First-principles data

With PBEsol+U+V (U and V by linear response), we obtain for IrP₂ (iridium diphosphide) (P2₁/c) (element: Ir) a largest moment of an atom by PBEsol+U+V of 0.00 μB.

Calculations on orthorhombic silver(II) fluoride (element: Ag) with PBEsol+U+V (U and V by linear response) yield a largest moment of an atom by PBEsol+U+V of 0.56 μB.

Calculations on Cu₂Fe₄O₉Tl₄ (C2) (element: Fe) with PBEsol+U+V (U and V by linear response) yield a largest moment of an atom by PBEsol+U+V of 3.62 μB.

Calculations on F₅OTcV (P2/c) (element: Tc) with PBEsol+U+V (U and V by linear response) yield a largest moment of an atom by PBEsol+U+V of 1.52 μB.

Calculations on CuF₆NiRb₂ (C2) (element: Cu) with PBEsol+U+V (U and V by linear response) yield a largest moment of an atom by PBEsol+U+V of 1.72 μB.

Calculations on FeZrF6 (P-1) with PBEsol+U+V (U and V by linear response) yield a largest moment of an atom by PBEsol+U+V of 3.45 μB.

With PBEsol+U+V (U and V by linear response), we obtain for Rb₃CoF₆ (rubidium hexafluorocobaltate(III)) (C2/m) (element: Co) a largest moment of an atom by PBEsol+U+V of 3.05 μB.

With PBEsol+U+V (U and V by linear response), we obtain for KNiCl₃ (potassium nickel trichloride) (Pm3̄m) (element: Ni) a largest moment of an atom by PBEsol+U+V of 1.64 μB.

Calculations on CuLu₂O₆Ti (P2₁/c) (element: Cu) with PBEsol+U+V (U and V by linear response) yield a largest moment of an atom by PBEsol+U+V of 0.68 μB.

With PBEsol+U+V (U and V by linear response), we obtain for perovskite O₃VY (Pnma) (element: V) a largest moment of an atom by PBEsol+U+V of 1.54 μB.

Calculations on O₄TcTi (Cmmm) (element: Tc) with PBEsol+U+V (U and V by linear response) yield a largest moment of an atom by PBEsol+U+V of 1.70 μB.

Calculations on B₂Mn₂NiO₆ (P2₁2₁2) (element: Mn) with PBEsol+U+V (U and V by linear response) yield a largest moment of an atom by PBEsol+U+V of 4.24 μB.

With PBEsol+U+V (U and V by linear response), we obtain for BaO₆Os₂ (Amm2) (element: Os) a largest moment of an atom by PBEsol+U+V of 1.14 μB.

Calculations on NaLiMnO2 (P-4m2) (element: Mn) with PBEsol+U+V (U and V by linear response) yield a largest moment of an atom by PBEsol+U+V of 3.92 μB.

Calculations on CuMnS₄W (P4̄2c) (element: Mn) with PBEsol+U+V (U and V by linear response) yield a largest moment of an atom by PBEsol+U+V of 4.16 μB.

Calculations on manganese aluminate spinel (Fd3̄m) with PBEsol+U+V (U and V by linear response) yield a largest moment of an atom by PBEsol+U+V of 4.02 μB.

With PBEsol+U+V (U and V by linear response), we obtain for CrO₅S (P1̄) (element: Cr) a largest moment of an atom by PBEsol+U+V of 2.20 μB.